Task: estimate the GGA-PBEsol result for Ti4Cu3Ni3 in Cmme (2 + 2 superlattice).
Answer: mean separation ⟨d⟩ between nickel and its 14 closest neighbors 2.728 angstrom